DFT results

[r²SCAN on HSE06 geometries] monoclinic ZrO2 in P2_1/c, Al(Zr)-Cl(O) pair, charge +1, spin 1/2, on the O site with 3 Zr at a mean 2.09 Å, about C1 symmetry, nucleus: O with 3 Zr at 2.17 to 2.24 Å, with the most spin (remark: this charge is never the stable one; in a test radical the isotropic part was over 25% off the all-electron value): isotropic ¹⁷O HFCC = -89.4 MHz, anisotropic ¹⁷O hyperfine coupling constant b (A∥ = a + 2b) = -109 MHz
[ωB97X-D3(BJ)] gaseous WCl5(OtBu), name: (tert-butoxo)pentachlorotungsten: net Hirshfeld charge on the W atom = 0.62 e, least positive Hirshfeld partial charge among the chlorine atoms = -0.16 e, most positive stockholder (Hirshfeld) charge of any Cl atom = -0.13 e, sum of Hirshfeld atomic charges over the tert-butoxido ligand = 0.11 e
[HISS] an O vacancy near the interface of nitrided SiO2 on 4H-SiC(11-20), 4.6 Å into the amorphous SiO2 from interface 1, at a site bonded to 2 Si (remark: one site in one model; the same calculation in HSE06 missed its lab check): effective correlation energy U (negative for negative-U behavior), charge state +1 = -2.41 eV
[PBEsol] β-Si3N4(0001) with 6.0 NH2 and 6.0 NH per nm², band of the twist of NH2 bonded to Hf and Si (mixed with the wag of NH2 bonded to Hf and Si; 2 modes per cell) at the reacting site before the step N-HfCl3* + N2H4 → N-HfCl2(NHNH2)* + HCl (earlier: HfCl4 binds at N-H and loses Cl as HCl), 1.5 nm² cell (remark: such values missed their lab check in r2SCAN+rVV10): harmonic vibrational frequency (intensity-weighted average) = 946 cm^-1
[HSE06 on r²SCAN geometries] In-Zn-O in the amorphous phase (In:Zn at. ratio 1:5), O atom (bonded to 4 Zn; 3.15 Å from the defect) at interstitial H (charge +1; as a hydroxyl; nearest metals Zn at 2.3 Å, Zn at 2.4 Å, Zn at 2.5 Å, Zn at 2.5 Å and Zn at 2.8 Å) (remark: such values missed their lab check; a learned potential made the glass; the sign means little, as η is near 1): ¹⁷O QCC (C_Q) = 2.93 MHz
[LAK on r²SCAN geometries] In-Zn-O in the amorphous phase (In:Zn at. ratio 5:1), In atom (bonded to 5 O; 2.70 Å from the defect) at an O vacancy (charge +2; the missing O was bonded to 4 In; nearest metals In at 2.3 Å, In at 2.7 Å, In at 2.7 Å, In at 2.9 Å and In at 3.5 Å) (remark: such values missed their lab check, which had only other elements; a learned potential made the glass; includes a lasting rearrangement of the glass): ¹¹⁵In nuclear quadrupole coupling constant (C_Q) = 410 MHz
[transition-state theory on r²SCAN+rVV10] isolated H adatom on Zn(0001) (remark: this method missed its lab check on barriers): jump rate per path along the easiest diffusion direction at 25 °C = 2.3e+11 s⁻¹, jump rate per path along the easiest diffusion direction at 100 °C = 4.6e+11 s⁻¹
[LAK on r²SCAN geometries] amorphous multicomponent oxide with In, Ga and Zn cations in a mole ratio of 3:1:2, O atom (bonded to 2 In and 2 Zn; 3.28 Å from the defect) at an O vacancy holding one H (charge -1; as H on metal; the missing O was bonded to 1 In and 2 Zn; nearest metals Zn at 1.8 Å, In at 1.9 Å, Zn at 1.9 Å, In at 3.1 Å and Ga at 3.5 Å) (remark: such values missed their lab check; a learned potential made the glass; it may ionize in a larger cell; metals trap two of the electrons, and in HSE06 such forms are almost never as stable as charge +1): ¹⁷O QCC (C_Q) = -2.21 MHz
[DD-RSH-CAM] tetragonal PbTiO3 in P4mm, interstitial Co: shortest Co–O separation, defect charge -1 = 1.96 Å
[HSE06 + one-dimensional multiphonon theory] low quartz (SiO2), F(O)-Hf(Si) pair, spin-polarized, total moment 0 μB at charge state +1 and 1 μB at charge state 0, not the lowest-energy structure but a metastable one at charge state +1 (remark: it has rearranged away from the named sites; one charge is never the lowest (negative U); the carrier changes its orbital on the way; one vibration describes it poorly; such values missed their lab check badly, and real capture can be far faster): hole trapping cross-section at 300 K, direct multiphonon mechanism, trap charge 0 before capture = 9.8e-21 cm², hole trapping cross-section at 150 K, direct multiphonon mechanism, trap charge 0 before capture = 1.8e-21 cm², hole trapping cross-section at 450 K, direct multiphonon mechanism, trap charge 0 before capture = 4.8e-20 cm², direct multiphonon hole capture coefficient at 300 K for the defect in charge state 0 = 5.6e-14 cm³/s, activation energy of the hole capture cross section near 300 K for charge state 0 = 0.09 eV
[optB86b-vdW on r²SCAN geometries] Ni2Al3 in P-3m1, Pt(Ni) (remark: not checked against measurements): solution energy of Pt relative to bulk Pt and bulk Ni = -0.72 eV
[harmonic transition-state theory on optB88-vdW//rev-vdW-DF2] reaction Hf(CpH)(NH2)* → Hf(CpH)* + NH2* on Hf/N-terminated HfN(100) (remark: the same calculation in rev-vdW-DF2 missed its lab check on barriers): decadic logarithm of the forward rate coefficient in s⁻¹ at 200 °C = -0.1, decadic logarithm of the forward rate coefficient in s⁻¹ at 300 °C = 2.2, decadic logarithm of the forward rate coefficient in s⁻¹ at 400 °C = 3.8, log10 kb (s⁻¹ per site, unit coverages) at 300 °C = 11.4